{"compound": "Co2TaGa", "space_group": "Fm-3m", "system": "(331) surface", "method": "r2SCAN meta-GGA", "workfunction [eV]": 4.56}
{"compound": "TiZnGa₂ (101) surface", "space_group": "P4/mmm", "method": "r²SCAN+rVV10", "workfunction [eV]": 4.16}
{"compound": "YZrRu₂ (102) surface", "space_group": "P4/mmm", "method": "r²SCAN+rVV10", "workfunction [eV]": 4.03}
{"compound": "Ti₂RuIr (110) surface", "space_group": "Fm3̄m", "method": "r²SCAN+rVV10", "workfunction [eV]": 4.62}
{"compound": "MoIr₂ (210) surface", "space_group": "Pnma", "method": "r2SCAN meta-GGA", "workfunction [eV]": 5.01}
{"compound": "MnP-type NiGe (011) surface", "system": "non-spin-polarized", "method": "r2SCAN meta-GGA", "workfunction [eV]": 4.74}
{"compound": "Mn₃CoSi (100) surface", "space_group": "P2₁3", "method": "r2SCAN meta-GGA", "workfunction [eV]": 4.13}
{"compound": "Ti₂WSi₂ (201) surface", "space_group": "P4/mbm", "method": "DFT (PBEsol)", "workfunction [eV]": 4.61}
{"compound": "Pr₃Cu₄Sn₄ (114) surface", "space_group": "Immm", "method": "r2SCAN meta-GGA", "workfunction [eV]": 3.81}
{"compound": "CaPd₄P₃ (112) surface", "space_group": "P4/mmm", "method": "r2SCAN meta-GGA", "workfunction [eV]": 4.26}
{"compound": "Sc2SiTe", "space_group": "I41/amd", "system": "(001) surface", "method": "r²SCAN+rVV10", "workfunction [eV]": 4.22}
{"compound": "LaRu4B4", "space_group": "P42/n", "system": "(100) surface", "method": "r2SCAN meta-GGA", "workfunction [eV]": 3.24}
{"compound": "Ti2Ga", "space_group": "P63/mmc", "system": "(21-30) surface", "method": "r2SCAN meta-GGA", "workfunction [eV]": 4.04}
{"compound": "RhCu₃ (112) surface", "space_group": "I4/mmm", "method": "r2SCAN meta-GGA", "workfunction [eV]": 4.88}
{"compound": "Pd3Sb", "space_group": "Pmmn", "system": "(001) surface", "method": "r2SCAN meta-GGA", "workfunction [eV]": 4.81}
{"compound": "VFe₃Si₂ (001) surface", "space_group": "C2/m", "method": "r2SCAN meta-GGA", "workfunction [eV]": 3.83}